DFT results

r2SCAN+rVV10 gives Ag(111) on VN(001) (rock salt structure) a contact angle θ of 83.0 deg and a metal–substrate distance of 2.50 Å.
r2SCAN+rVV10 predicts that the TaN (001) (rock salt structure)/Bi (0001) interface has a contact angle θ of 0 deg and a metal–substrate distance of 2.78 Å.